Computed values

1. Fe₅Co (010) (Cmmm), 8.0 Å film: MACE-MPA-0 (machine-learned potential) surface formation energy 2.4 J/m^2
2. rutile tin dioxide (P4₂/mnm), neutral oxygen vacancy (VO), under +3% of biaxial strain in the (001) plane, 24-atom cell: HSE06@PBE calculated widest gap in the density of states around E_F 1.895 eV, calculated ε(lowest unoccupied) − ε(highest occupied) 1.895 eV; vs experimental value: undoped SnO2 (P42/mnm): band gap 3.62 eV (300 K)
3. BeFeNi₂ (P4/mmm): SevenNet-0 (machine-learned potential) volume 10 A^3/atom
4. HfZrN2 (P4/mmm), (110) surface, 4.5 Å film: LDA electronic density of states near the Fermi level (within about 0.2 eV) 0.464 states/eV per atom
5. Mo₃Ag₂ (100) (C2/m), 20.4 Å film: rev-vdW-DF2 (remark: doubtful: it includes the strain energy of another functional's geometry) surface formation energy 2.8 J/m^2
6. CoRu (112̄0) (R3̄m), 9.0 Å film: LDA electronic density of states near the Fermi level (within about 0.2 eV) 1.641 states/eV per atom, electron spin polarization in an energy window around E_F -5.71 %, maximum site-projected spin moment 1.309 Bohr magnetons
7. stannite-type CuZn₂InSe₄, neutral indium vacancy (VIn), 32-atom cell, from the pure elements: GGA-PBEsol defect formation energy 3.1 eV
8. In₂NAs (P4̄m2), neutral arsenic interstitial (Asᵢ), 32-atom cell, from the pure elements: GGA-PBEsol defect formation energy 0.8 eV
9. CsPbBr₂Cl (P4/mmm): MACE-MPA-0 (machine-learned potential) (remark: doubtful: the cell and its end members may not have kept one structure) enthalpy of mixing ΔH_mix from the Pm3̄m end members CsPbBr₃ and CsPbCl₃ 0.149 meV/atom
10. InGaAs₂ (Pmn2₁): GGA-PBEsol volume 25 A^3/atom
11. PdCrSb₂, (101̄0)-oriented film, about 7 Å thick: AM05 calculated bandgap energy 0.0 eV
12. CoCu (112̄0) (P6̄m2), 4.9 Å film: GGA-PBE net magnetic moment μ 0.9 μB/atom
13. theta-alumina (100), 11.6 Å film: PBEsol+D3 CBM depth below vacuum 2.9 eV; vs experimental value: Al2O3 (phase not stated): electron affinity 1 eV
14. Al₂CTe (112̄0) (R3m), 7.3 Å film: GGA-PBEsol calculated bandgap energy 0.8 eV
15. Nb₂AsP (Imm2), silicon atom occupying a phosphorus lattice site (SiP), 1 in 9: GGA-PBE (remark: doubtful: the average over energy may be far from the value at the Fermi level itself, and can even change the other way) electronic density of states near the Fermi level (within about 0.4 eV) 0.328 states/eV per atom
16. La₂PtAuAl₆ (Cm): MACE-MPA-0 (machine-learned potential) lowest zone-centre optic mode frequency (negative when imaginary) 52.20 1/cm
17. Hf2Ta3C5 (R-3m), N substituting for C (site 2 of 3), 20% N: GGA-PBEsol unit-cell edge length a 3.175 angstrom, cell parameter along the c axis 38.83 angstrom, mean distance between the dopant and its 6 nearest neighbours 2.268 angstrom, ΔV_atom/V_atom -0.896 %
18. RbC₂N₃ (100) (Pbcm), 8.6 Å film: rSCAN CBM depth below vacuum 1.6 eV
19. ZnAl2S4 (Fd-3m), neutral Al vacancy, 28-atom cell, from the pure elements: GGA-PBE defect formation energy 6.2 eV
20. α-Sr₂VO₄ (001), 18.8 Å film: HSE net magnetic moment μ 0.1 μB/atom
21. rhombohedral bismuth (112̄0) (R3̄m), 9.2 Å film: GGA-PBE average distance from each atom to its closest neighbor 3.063 angstrom, slab thickness d between the centres of the outermost atoms 6.702 angstrom, shortest nearest-neighbor distance 3.059 angstrom
22. InAlN₂ (Pmn2₁): GGA-PBE unit-cell edge length a 3.322 angstrom, lattice parameter b 5.891 angstrom, cell parameter along the c axis 5.338 angstrom, crystallographic density D_x 5.399 g/cm3, average distance from each atom to its closest neighbor 1.962 angstrom, shortest nearest-neighbor distance 1.882 angstrom
23. Y₂Al₂GeSi (010) (Amm2), 8.0 Å film: GGA-PBEsol (remark: doubtful) electronic density of states near the Fermi level (within about 0.2 eV) 0.493 states/eV per atom
24. BiSbSeTe₂ (R3m): r²SCAN (remark: doubtful: it includes the strain energy of another functional's geometry) ΔE_f -0.2 eV/atom
25. Ba₃SnTi₂O₉ (Cmm2), neutral oxygen vacancy (VO) (next to 1 Sn and 1 Ti), 30-atom cell, from the pure elements: r2SCAN+D3(BJ)-ATM defect formation energy 4.6 eV
26. Sr₂TiSnO₆ (100) (I4/m), 11.1 Å film: LDA average distance from each atom to its closest neighbor 2.032 angstrom, slab thickness d between the centres of the outermost atoms 10.49 angstrom, shortest nearest-neighbor distance 1.751 angstrom
27. inverse Heusler Mn₂RuSi (F4̄3m): vdW-DF (remark: doubtful) electronic density of states near the Fermi level (within about 0.4 eV) 0.465 states/eV per atom, maximum site-projected spin moment 2.467 Bohr magnetons
28. Cd3ZnTe2Se2 (Cmm2), neutral Cd vacancy (site 1 of 2), 32-atom cell: GGA-PBE (remark: doubtful: the moment doesn't fit the electron count, so bands are partly filled on this k-mesh) total magnetic moment per cell 0.734 Bohr magnetons, maximum site-projected spin moment 0.099 Bohr magnetons
29. GdCo₃Ni₂ (P6/mmm): PET-OMat-S (machine-learned potential) c44 58.76 GPa, max. Γ phonon freq. (computed cell) 278.6 1/cm, enthalpy of mixing ΔH_mix from the P6/mmm end members GdCo₅ and GdNi₅ 15.26 meV/atom, VRH Poisson's ratio 0.309, v_L (polycrystal) 4.829 km s⁻¹, S-wave velocity of the polycrystalline material 2.538 km s⁻¹
30. BaMg2P2 (P-3m1), Cu substituting for Mg, 1 in 12: WC (remark: doubtful: it includes the strain energy of another functional's geometry) substitution energy 2.1 eV
31. SnCu, (10-10) film, about 7 Å thick, with Bi for the outermost Sn: GGA-PBEsol (remark: doubtful) electronic density of states near the Fermi level (within about 0.2 eV) 0.284 states/eV per atom
32. SrBiS₂F (P4/nmm), 2D form, 1 layer: HSE06@PBE IP 5.4 eV